Sc2Ge2Te5 (space group P-3m1, no. 164), neutral Te monovacancy (next to 3 Sc), 36-atom cell, μ_i = μ_i(pure element) by rev-vdW-DF2 -> formation energy 3.39 eV